With r2SCAN+rVV10, we obtain for a C atom (in C2H6GaO; bonded to 3 H and C) of the adsorbed product of the step O-GaEt2* + H2O → O-GaEt(OH)* + C2H6 (earlier: GaEt3 binds at O-H and loses Et as C2H6) on hydroxyl-covered monoclinic HfO2(-111) with OH densities of 2.3 nm⁻² (terminal) and 2.3 nm⁻² (bridging) (coverage 0.76 per nm²) (remark: the product may have lower forms) a length of the C–H bond of 1.09 Å, a d(C–C) of 1.53 Å and a z coordinate relative to the highest non-hydrogen atom of the slab without adsorbate of 2.7 Å.